DFT results

When an O atom (bonded to 2 Ga and 1 Zn; 3.41 Å from the defect) at an O vacancy holding one H (charge -1; as H on metal; the missing O was bonded to 1 In, 2 Ga and 1 Zn; nearest metals Ga at 1.8 Å, In at 2.5 Å, Ga at 2.5 Å, Zn at 2.7 Å and Zn at 2.9 Å) in amorphous InGaZnO4 of low density (5.53 g/cm³) is calculated with HSE06 on r²SCAN geometries (remark: such values missed their lab check; a learned potential made the glass; it may ionize in a larger cell; metals trap two of the electrons, and in HSE06 such forms are almost never as stable as charge +1; includes a lasting rearrangement of the glass), the ¹⁷O QCC (C_Q) is 5.17 MHz.